Calculated properties

[r²SCAN] amorphous In-Ga oxide (In:Ga = 1:2), 13 non-hydroxyl O atoms (those within 4 Å of the defect) at interstitial H (charge +1; as a hydroxyl; nearest metals Ga at 2.4 Å, Ga at 2.5 Å, In at 3.0 Å, Ga at 3.2 Å and Ga at 3.3 Å) (remark: not checked against measurements; a learned potential made the glass; includes a lasting rearrangement of the glass; without the cell's charged background, about 0.2 eV higher per unit of positive charge): mean O 1s binding energy shift in the initial-state approximation, relative to the same atoms without the defect = 0.05 eV